Simulation summary

crystal	system	theory	remark	base-10 logarithm of the unimolecular rate constant from the adsorbed state in s⁻¹ at 250 °C
a-HfO2 with an OH site density of 6.7 sites/nm²	reaction O-H* + HfCl4 → O-HfCl3* + HCl at a full inhibitor layer of p-toluidine (bound by toluidine + OH* → C7H8N* + H2O; 4.2 per nm²), in-plane cell area 1.19 nm², pressure of the gas 10 Pa	transition-state theory on optB88-vdW//r²SCAN+rVV10	not checked against measurements; an unconfirmed saddle; one patch of a glass that a learned potential made; other bonds change too; with estimated vibrations	-6.7
clean (111) surface of copper	reaction Ru(acac)2(CO)2 → Ru(acac)(CO)2* + acac* (Ru(acac)2(CO)2 = bis(acetylacetonato)dicarbonylruthenium) at a full inhibitor layer of aniline (bound by aniline → C6H6N* + ½ H2; 5.4 per nm²), less one molecule per cell,, in-plane cell area 1.48 nm², pressure of the gas 10 Pa	transition-state theory on rev-vdW-DF2//r²SCAN+rVV10	not checked against measurements; a higher saddle may lie on the way; a surface atom is drawn up, over an unknown barrier; an unconfirmed saddle; the inhibitors move aside, over an unknown barrier; with estimated vibrations	-10.8